Computed values

With r2SCAN+rVV10 with HSE06 band edges, we obtain for a LiZn(111)/CdF2(111) Schottky contact (remark: this method failed a lab check: a barrier's change between two metals on one substrate) an n-type barrier height of 0.268 eV and a p-type barrier height of 4.96 eV.
Calculations on a LaRu2(100)/LiCl(100) Schottky contact with r2SCAN+rVV10 with HSE06 band edges (remark: this method failed a lab check: a barrier's change between two metals on one substrate) yield an n-type barrier height of 3.25 eV and a p-type barrier height of 4.64 eV.
With r2SCAN+rVV10 with HSE06 band edges, we obtain for Pt(001) on top of rutile-type SnO2(100) an n-type barrier height of 0.0640 eV.
With r2SCAN+rVV10 with HSE06 band edges, we obtain for Im-3m Fe(110) on P-1 Fe3Al2Si3(001) (remark: this method failed a lab check: a barrier's change between two metals on one substrate) an n-type barrier height of 0.816 eV and a p-type barrier height of 0.188 eV.
With r2SCAN+rVV10 with HSE06 band edges, we obtain for Pm-3m HoTl(111) on Pmc21 AlGaN2(010) [wurtzite (10-10)] (remark: this method failed a lab check: a barrier's change between two metals on one substrate; 4f levels left out) an n-type barrier height of 1.67 eV and a p-type barrier height of 2.72 eV.
Calculations on a Fe(100)/orthorhombic SrZrO3(010) Schottky contact with r2SCAN+rVV10 with HSE06 band edges (remark: this method failed a lab check: a barrier's change between two metals on one substrate) yield an n-type barrier height of 1.80 eV and a p-type barrier height of 3.50 eV.
Calculations on a Ti3Se4(10-10)/BeSe(110) Schottky contact with r2SCAN+rVV10 with HSE06 band edges (remark: this method failed a lab check: a barrier's change between two metals on one substrate) yield an n-type barrier height of 0.971 eV and a p-type barrier height of 2.36 eV.
With r2SCAN+rVV10 with HSE06 band edges, we obtain for a Ta(110)/CdF2(111) Schottky contact (remark: this method failed a lab check: a barrier's change between two metals on one substrate) an n-type barrier height of -0.0687 eV and a p-type barrier height of 5.29 eV.
With r2SCAN with HSE06 band edges, we obtain for the Si(111)/Ni2Si interface an n-type barrier height of 0.314 eV and a p-type barrier height of 0.805 eV. Measurements on Ni2Si on Si find a Schottky barrier for electrons of 0.75 eV (n-type, highest reported value).
Calculations on P63/mmc Hf(10-10) on Fd-3m C(100) with r2SCAN+rVV10 with HSE06 band edges (remark: this method failed a lab check: a barrier's change between two metals on one substrate) yield an n-type barrier height of 3.39 eV and a p-type barrier height of 1.92 eV.
With r2SCAN with HSE06 band edges, we obtain for TiAl on BeTe(110) (remark: this method failed a lab check: a barrier's change between two contacts on one III–V crystal; this method failed a lab check: a barrier's change between two nitrides or other such compounds on Si or Ge) an n-type barrier height of 0.971 eV and a p-type barrier height of 1.44 eV.
Calculations on a Ti2O3(11-20)/La4O4Se3(010) Schottky contact with r2SCAN+rVV10 with HSE06 band edges (remark: this method failed a lab check: a barrier's change between two metals on one substrate) yield an n-type barrier height of 0.218 eV and a p-type barrier height of 2.01 eV.
Calculations on the InAs(110)/Ta interface with r2SCAN with HSE06 band edges (remark: this method failed a lab check: a barrier's change between two contacts on one III–V crystal; this method failed a lab check: a barrier's change between two nitrides or other such compounds on Si or Ge) yield an n-type barrier height of -0.235 eV and a p-type barrier height of 0.484 eV.
Calculations on the ZnSe(001)/Ag interface with r2SCAN with HSE06 band edges (remark: this method failed a lab check: a barrier's change between two contacts on one III–V crystal; this method failed a lab check: a barrier's change between two nitrides or other such compounds on Si or Ge) yield an n-type barrier height of 1.31 eV and a p-type barrier height of 0.978 eV. When Ag on ZnSe is measured, the Schottky barrier for electrons is 1.21 eV (300 K, n-type, highest reported value).
Calculations on single-layer PtSe2 on a Ca2N electrode with r2SCAN+rVV10 with HSE06 band edges (remark: the sheet didn't stay whole; this method failed a lab check: a barrier's change between two contacts, against spectra) yield an n-type barrier height of 0.830 eV and a p-type barrier height of 0.911 eV.
Calculations on a TbHg(100)/Er2O2Se(01-11) Schottky contact with r2SCAN+rVV10 with HSE06 band edges (remark: this method failed a lab check: a barrier's change between two metals on one substrate; 4f levels left out) yield an n-type barrier height of 0.450 eV and a p-type barrier height of 2.52 eV.
With r2SCAN+rVV10 with HSE06 band edges, we obtain for Pm-3m CoAl(110) on F-43m ZnS(110) (remark: this method failed a lab check: a barrier's change between two metals on one substrate) an n-type barrier height of 0.410 eV and a p-type barrier height of 2.99 eV.
Calculations on a Ti(0001)/CdZnTe2(001) [zincblende (100)] Schottky contact, lattice match 4 with r2SCAN+rVV10 with HSE06 band edges (remark: this method failed a lab check: a barrier's change between two metals on one substrate) yield an n-type barrier height of 0.694 eV and a p-type barrier height of 0.835 eV.
Calculations on the CdS(0001)/Ti interface with r2SCAN with HSE06 band edges (remark: this method failed a lab check: a barrier's change between two contacts on one III–V crystal; this method failed a lab check: a barrier's change between two nitrides or other such compounds on Si or Ge) yield an n-type barrier height of -0.375 eV and a p-type barrier height of 2.54 eV. Measurements on Ti on CdS find a Schottky barrier for electrons of 0.84 eV (300 K, n-type, highest reported value).
Calculations on a ScRh3(110)/GaP(110) Schottky contact with r2SCAN+rVV10 with HSE06 band edges (remark: this method failed a lab check: a barrier's change between two metals on one substrate) yield an n-type barrier height of 1.31 eV and a p-type barrier height of 0.905 eV.
With r2SCAN+rVV10 with HSE06 band edges, we obtain for V(110) on top of fluorite-type SrF2(111) an n-type barrier height of 2.30 eV.
With r2SCAN+rVV10 with HSE06 band edges, we obtain for Ta(110) on BeO(11−20) (wurtzite structure) an n-type barrier height of 4.63 eV.
With r2SCAN+rVV10 with HSE06 band edges, we obtain for monolayer SnSe on 1T-TaSe2 (remark: this method failed a lab check: a barrier's change between two contacts, against spectra) an n-type barrier height of 1.45 eV and a p-type barrier height of 0.0952 eV.
With r2SCAN+rVV10 with HSE06 band edges, we obtain for a Ni2Si(001)/GaSb(110) Schottky contact (remark: this method failed a lab check: a barrier's change between two metals on one substrate) an n-type barrier height of 0.311 eV and a p-type barrier height of 0.303 eV.